DFT results

AcRhSbO (P4/nmm) by DFT-r2SCAN => mean Bader basin volume (Ac) 23.3 Å³, mean Bader basin volume (Rh) 20.9 Å³, mean Bader basin volume (Sb) 27.5 Å³, mean Bader basin volume (O) 14.7 Å³
TlH2AsO4 (Fdd2) by DFT-r2SCAN => mean Bader basin volume (Tl) 31.0 Å³, mean Bader basin volume (H) 1.3 Å³, mean Bader basin volume (As) 8.2 Å³, mean Bader basin volume (O) 17.7 Å³
La2Pt2Ag (P4/mbm) by DFT-r2SCAN => mean Bader basin volume (La) 21.2 Å³, mean Bader basin volume (Pt) 26.6 Å³, mean Bader basin volume (Ag) 25.8 Å³
Na4FePtO6 (C2) by r2SCAN+U => mean Bader basin volume (Na) 7.6 Å³, mean Bader basin volume (Fe) 7.8 Å³, mean Bader basin volume (Pt) 12.4 Å³, mean Bader basin volume (O) 13.7 Å³
CaAgAl (Imma) by DFT-r2SCAN => mean Bader basin volume (Ca) 14.6 Å³, mean Bader basin volume (Ag) 27.4 Å³, mean Bader basin volume (Al) 21.4 Å³
TiRhPtZn (F-43m) by DFT-r2SCAN => mean Bader basin volume (Ti) 8.9 Å³, mean Bader basin volume (Rh) 17.4 Å³, mean Bader basin volume (Pt) 20.2 Å³, mean Bader basin volume (Zn) 10.9 Å³
TaNb2Ge6 (C222) by DFT-r2SCAN => mean Bader basin volume (Ta) 15.0 Å³, mean Bader basin volume (Nb) 14.5 Å³, mean Bader basin volume (Ge) 16.8 Å³
Cs4UO5 (I4/m) by DFT-r2SCAN => mean Bader basin volume (Cs) 34.5 Å³, mean Bader basin volume (U) 15.6 Å³, mean Bader basin volume (O) 16.7 Å³
La4AuAsSe2 (P2/m) by r2SCAN+rVV10 => mean Bader basin volume (La) 23.4 Å³, mean Bader basin volume (Au) 36.4 Å³, mean Bader basin volume (As) 35.0 Å³, mean Bader basin volume (Se) 33.4 Å³
Ho2Pd2In (P4/mbm) by DFT-r2SCAN => mean Bader basin volume (Ho) 16.3 Å³, mean Bader basin volume (Pd) 23.9 Å³, mean Bader basin volume (In) 26.8 Å³
C19H12F6O (Pc) by r2SCAN+rVV10 => mean Bader basin volume (C) 9.8 Å³, mean Bader basin volume (H) 6.3 Å³, mean Bader basin volume (O) 18.0 Å³, mean Bader basin volume (F) 14.8 Å³
Ta5RhIr4 (P4/mmm) by DFT-r2SCAN => mean Bader basin volume (Ta) 13.0 Å³, mean Bader basin volume (Rh) 17.5 Å³, mean Bader basin volume (Ir) 18.8 Å³
La2PtAl3 (R-3m) by DFT-r2SCAN => mean Bader basin volume (La) 22.2 Å³, mean Bader basin volume (Pt) 30.0 Å³, mean Bader basin volume (Al) 17.6 Å³
NbPtAuZn (P4mm) by DFT-r2SCAN => mean Bader basin volume (Nb) 13.8 Å³, mean Bader basin volume (Pt) 18.9 Å³, mean Bader basin volume (Au) 19.6 Å³, mean Bader basin volume (Zn) 11.1 Å³
AuRhCl4 (C2/c) by r2SCAN+rVV10 => mean Bader basin volume (Au) 31.7 Å³, mean Bader basin volume (Rh) 13.2 Å³, mean Bader basin volume (Cl) 26.4 Å³
BiVO4 (C2/c) by DFT-r2SCAN => mean Bader basin volume (Bi) 18.5 Å³, mean Bader basin volume (V) 7.6 Å³, mean Bader basin volume (O) 16.2 Å³
La8ScIn2 (Immm) by DFT-r2SCAN => mean Bader basin volume (La) 33.3 Å³, mean Bader basin volume (Sc) 30.2 Å³, mean Bader basin volume (In) 40.4 Å³
Rh5ZnAl4 (P4/mmm) by DFT-r2SCAN => mean Bader basin volume (Rh) 20.3 Å³, mean Bader basin volume (Zn) 10.6 Å³, mean Bader basin volume (Al) 4.9 Å³
C10H18O10Sr (P-1) by r2SCAN+rVV10 => mean Bader basin volume (Sr) 16.4 Å³, mean Bader basin volume (H) 4.8 Å³, mean Bader basin volume (C) 7.0 Å³, mean Bader basin volume (O) 16.8 Å³
In3SnO6 (R-3) by DFT-r2SCAN => mean Bader basin volume (In) 13.7 Å³, mean Bader basin volume (Sn) 10.7 Å³, mean Bader basin volume (O) 13.9 Å³
K2NiCrSe4 (Fddd) by r2SCAN+rVV10 => mean Bader basin volume (K) 21.3 Å³, mean Bader basin volume (Ni) 13.7 Å³, mean Bader basin volume (Cr) 11.4 Å³, mean Bader basin volume (Se) 34.8 Å³
MnCr2Se4 (C2/m) by DFT-r2SCAN => mean Bader basin volume (Mn) 12.1 Å³, mean Bader basin volume (Cr) 10.7 Å³, mean Bader basin volume (Se) 27.5 Å³
MgZr2Ni9 (P4/mmm) by DFT-r2SCAN => mean Bader basin volume (Mg) 4.8 Å³, mean Bader basin volume (Zr) 12.0 Å³, mean Bader basin volume (Ni) 13.4 Å³
Pt6SnSb (P4/mmm) by DFT-r2SCAN => mean Bader basin volume (Pt) 17.2 Å³, mean Bader basin volume (Sn) 13.6 Å³, mean Bader basin volume (Sb) 15.2 Å³